- GaP (No. 12), neutral native gallium interstitial (Ga<sub>i</sub>), -1% biaxial (11-20) strain, 36-atom supercell, Ga-rich conditions: GGA-PBEsol energy of formation 2.71 eV
- Li2VO2F (C2/m): r2SCAN+D3(BJ) atomic volume 8.1 Å³ per atom
- Zn<sub>3</sub>HgTeSe<sub>3</sub> (No. 8): GGA-PBEsol atomic volume 25.3 Å³ per atom
- Nb<sub>3</sub>HfN<sub>4</sub> (1 0 0) surface (No. 44), 6.0-Å-thick slab: GGA-PBE average nearest-neighbour interatomic distance 2.085 angstrom, height difference between the highest and lowest nuclei in the film 4.592 angstrom, minimum nearest-neighbour distance 2.000 angstrom
- Zn<sub>5</sub>S<sub>2</sub>Se<sub>2</sub>Te (No. 44): GGA-PBE (remark: doubtful: it includes the strain energy of another functional's geometry) ΔE<sub>f</sub> -0.62 eV atom⁻¹
- Li<sub>6</sub>TeO<sub>6</sub> (10-11) surface (No. 148), 15.0-Å-thick slab: HSE06@PBE E<sub>vac</sub> − E<sub>CBM</sub> 1.91 eV
- NbTiGe<sub>4</sub> (1 1 0) surface (No. 22), 4.4-Å-thick slab: GGA-PBE average nearest-neighbour interatomic distance 2.633 angstrom, height difference between the highest and lowest nuclei in the film 3.049 angstrom, minimum nearest-neighbour distance 2.582 angstrom
- CdPbTe<sub>2</sub> (No. 166): RPBE (remark: doubtful) near-Fermi-level density of states (DOS, window half-width ≈ 0.2 eV) 0.068 states/eV per atom